We ran r2SCAN+rVV10 on rs-GaN with 4.17 cation% Li and 4.17 cation% P (stress-free, one quasi-random Ga44Li2P2N48 cell) and found that its CN_eff(Ga) is 5.7, its mean bond length around Ga is 2.093 Å, its CN_eff(P) is 4.9, its mean bond length around P is 1.778 Å, its CN_eff(Li) is 5.8 and its mean bond length around Li is 2.198 Å. When layered hexagonal (held flat) GaN with Zn on 16.7% of the cation sites and Hf on 16.7% of the cation sites (clamped to the wurtzite phase's (0001) plane at 0% biaxial strain, one quasi-random Ga32Zn8Hf8N48 cell) is calculated with r2SCAN+rVV10, the CN_eff(Ga) is 3.1, the mean bond length around Ga is 1.867 Å, the CN_eff(Zn) is 3.1, the mean bond length around Zn is 1.922 Å, the CN_eff(Hf) is 4.1 and the mean bond length around Hf is 2.038 Å. We ran r2SCAN+rVV10 on zinc blende GaN with Sr on 25% of the cation sites and Ge on 25% of the cation sites (stress-free, one quasi-random Ga24Sr12Ge12N48 cell) and found that its CN_eff(Ga) is 3.6, its mean bond length around Ga is 1.958 Å, its CN_eff(Ge) is 3.8, its mean bond length around Ge is 1.887 Å, its CN_eff(Sr) is 4.0 and its mean bond length around Sr is 2.407 Å.